Calculated properties

Formula, Symmetry, experimental value, Method, R2SCAN gap without the coupling [eV]
Ag2PdPt3S8, No. 10, -, DFT (r2SCAN), 0.21
C14H26CdN2O12, P-1, -, DFT (r2SCAN), 3.14
SrHg(SeO3)2, No. 148, -, DFT (r2SCAN), 2.61
SnSe, No. 107, "SnSe (B29, Pnma): band gap = 0.88 eV", DFT (r2SCAN), 0.24